Simulation summary

[LDA] wurtzite AlN doped with 25% In on the cation sites, with the dopants aligned in continuous columns along the c axis, Al₃₆In₁₂N₄₈ supercell, cell shape and volume relaxed to zero stress: κ_⊥ (static, perpendicular to c, fixed strain) = 9.06, static dielectric constant parallel to c at constant strain, ε_∥^S = 10.46
[LDA] wurtzite ZnO with Li on 8.33% of the cation sites and In on 8.33% of the cation sites, stress-free, one quasi-random Zn40Li4In4O48 cell (remark: not checked against measurements; the gap is narrow, which makes responses unsure): κ_⊥ (static, perpendicular to c, fixed strain) = 10.02, static dielectric constant parallel to c at constant strain, ε_∥^S = 11.72
[LDA] Ca and Zr co-doped wurtzite AlN (25% and 25% of cation sites, respectively), relaxed lattice parameters and positions (zero stress), one Al₂₄Ca₁₂Zr₁₂N₄₈ SQS, no configurational averaging: κ_⊥ (static, perpendicular to c, fixed strain) = 11.92, static dielectric constant parallel to c at constant strain, ε_∥^S = 18.12
[LDA] scandium-doped wurtzite GaN (41.7% of cation sites), (0001) film, biaxial strain ε = +1%, one quasi-random cation arrangement in a Ga₂₈Sc₂₀N₄₈ cell (remark: not checked against measurements): κ_⊥ (static, perpendicular to c, fixed strain) = 11.39, static dielectric constant parallel to c at constant strain, ε_∥^S = 15.33
[LDA] Ca and Ti co-doped wurtzite AlN (16.7% and 16.7% of cation sites, respectively), (0001) film, biaxial strain ε = -1%, one quasi-random cation arrangement in an Al₃₂Ca₈Ti₈N₄₈ cell (remark: not checked against measurements): κ_⊥ (static, perpendicular to c, fixed strain) = 10.52, static dielectric constant parallel to c at constant strain, ε_∥^S = 12.88
[PBEsol] gadolinium-doped wurtzite AlN (33.3% of cation sites), (0001) film, biaxial strain ε = -1%, one quasi-random cation arrangement in an Al₃₂Gd₁₆N₄₈ cell (remark: not checked against measurements): κ_⊥ (static, perpendicular to c, fixed strain) = 11.34, static dielectric constant parallel to c at constant strain, ε_∥^S = 13.87
[r²SCAN+rVV10] wurtzite AlN with Gd on 25% of the cation sites, stress-free, one quasi-random Al36Gd12N48 cell: κ_⊥ (static, perpendicular to c, fixed strain) = 10.22, static dielectric constant parallel to c at constant strain, ε_∥^S = 12.56
[r2SCAN] Zn and Si co-doped wurtzite GaN (16.7% and 16.7% of cation sites, respectively), (0001) film, biaxial strain ε = -2%, one quasi-random cation arrangement in a Ga₃₂Zn₈Si₈N₄₈ cell (remark: not checked against measurements): κ_⊥ (static, perpendicular to c, fixed strain) = 9.42, static dielectric constant parallel to c at constant strain, ε_∥^S = 10.79
[r²SCAN+rVV10] wurtzite ZnO with Mg on 50% of the cation sites, stress-free, one quasi-random Zn24Mg24O48 cell (remark: not checked against measurements): κ_⊥ (static, perpendicular to c, fixed strain) = 6.69, static dielectric constant parallel to c at constant strain, ε_∥^S = 7.76
[LDA] Li and In co-doped wurtzite ZnO (25% and 25% of cation sites, respectively), relaxed lattice parameters and positions (zero stress), one Zn₂₄Li₁₂In₁₂O₄₈ SQS, no configurational averaging (remark: not checked against measurements; the gap is narrow, which makes responses unsure): κ_⊥ (static, perpendicular to c, fixed strain) = 10.99, static dielectric constant parallel to c at constant strain, ε_∥^S = 14.30
[r2SCAN] boron-doped wurtzite AlN (12.5% of cation sites), relaxed lattice parameters and positions (zero stress), one Al₄₂B₆N₄₈ SQS, no configurational averaging: κ_⊥ (static, perpendicular to c, fixed strain) = 8.50, static dielectric constant parallel to c at constant strain, ε_∥^S = 9.86
[LDA] Zn and Nb co-doped wurtzite GaN (8.33% and 4.17% of cation sites, respectively), relaxed lattice parameters and positions (zero stress), one Ga₄₂Zn₄Nb₂N₄₈ SQS, no configurational averaging (remark: not checked against measurements): κ_⊥ (static, perpendicular to c, fixed strain) = 10.48, static dielectric constant parallel to c at constant strain, ε_∥^S = 11.69
[r2SCAN] scandium-doped wurtzite GaN (25% of cation sites), (0001) film, biaxial strain ε = -3%, one quasi-random cation arrangement in a Ga₃₆Sc₁₂N₄₈ cell (remark: not checked against measurements): κ_⊥ (static, perpendicular to c, fixed strain) = 9.95, static dielectric constant parallel to c at constant strain, ε_∥^S = 11.44
[LDA] Li and Hf co-doped wurtzite GaN (4.17% and 8.33% of cation sites, respectively), relaxed lattice parameters and positions (zero stress), one Ga₄₂Hf₄Li₂N₄₈ SQS, no configurational averaging (remark: not checked against measurements): κ_⊥ (static, perpendicular to c, fixed strain) = 10.20, static dielectric constant parallel to c at constant strain, ε_∥^S = 11.63
[PBEsol] Mg and Hf co-doped wurtzite AlN (8.33% and 8.33% of cation sites, respectively), (0001) film, biaxial strain ε = -3%, one quasi-random cation arrangement in an Al₄₀Mg₄Hf₄N₄₈ cell (remark: not checked against measurements): κ_⊥ (static, perpendicular to c, fixed strain) = 8.56, static dielectric constant parallel to c at constant strain, ε_∥^S = 10.65
[HSE06] Be and Hf co-doped wurtzite AlN (16.7% and 16.7% of cation sites, respectively), relaxed lattice parameters and positions (zero stress), one Al₃₂Be₈Hf₈N₄₈ SQS, no configurational averaging: κ_⊥ (static, perpendicular to c, fixed strain) = 10.18, static dielectric constant parallel to c at constant strain, ε_∥^S = 14.44